orthorhombic MnW5Ta6 [Immm] by r²SCAN → elastic constant C44 79.2 GPa, elastic constant C55 96.6 GPa, elastic constant C66 88.6 GPa